Calculated properties

formula  space group  case  method  remark  result
Ba2TiSnS6  P4mm  -1.6% biaxial strain in the (001) plane  r2SCAN+rVV10  -  mean density of states in a window of roughly ±0.2 eV centred on EF 0.193 states/eV per atom
Rh2Ni  P-3m1  -  PBEsol+SOC  -  mean density of states in a window of roughly ±0.2 eV centred on EF 1.638 states/eV per atom; largest on-site spin moment 0.392 μ_B; largest orbital moment magnitude on any atom 0.044 μ_B
tetragonal Ag2InSbSe4  I-4m2  under biaxial strain of +1% in the (001) plane, other dimensions fixed  PBEsol  -  mean density of states in a window of roughly ±0.2 eV centred on EF 0.276 states/eV per atom; ΔE vs. the undeformed cell 2.432 meV atom⁻¹; average in-plane normal stress (+ tensile, − compressive) 1.745 GPa
tetragonal NiCuAl2  P4/mmm  -1% isotropic strain within the (001) plane  TM  -  mean density of states in a window of roughly ±0.2 eV centred on EF 0.229 states/eV per atom; average Fermi velocity 8.802 10⁵ m/s; ΔE vs. the undeformed cell 0.927 meV atom⁻¹; average in-plane normal stress (+ tensile, − compressive) -1.419 GPa
CoSi2  I4/mcm  -  r²SCAN  -  mean density of states in a window of roughly ±0.2 eV centred on EF 0.328 states/eV per atom
V4Mn  I4/m  -  WC  -  mean density of states in a window of roughly ±0.2 eV centred on EF 1.090 states/eV per atom
cubic MoSi  P2_13  -  HSE06  -  mean density of states in a window of roughly ±0.2 eV centred on EF 0.429 states/eV per atom
Hf2NiRh  P4/mmm  -  HSE06  -  mean density of states in a window of roughly ±0.2 eV centred on EF 0.537 states/eV per atom
ScAuAg  P4/mmm  -  LDA  -  mean density of states in a window of roughly ±0.2 eV centred on EF 0.378 states/eV per atom
tetragonal TaPt4Al5  P4/mmm  -  WC  -  mean density of states in a window of roughly ±0.2 eV centred on EF 0.412 states/eV per atom
orthorhombic TaTiCo3Al3  Pmm2  -  HSE06  doubtful: the cells may be in different spin or electronic states, so their differences needn't come from the stated change  mean density of states in a window of roughly ±0.2 eV centred on EF 0.390 states/eV per atom
Hf4Ru3Zn  P4/mmm  on the lattice of Hf4Fe3Zn  LDA  -  mean density of states in a window of roughly ±0.2 eV centred on EF 0.267 states/eV per atom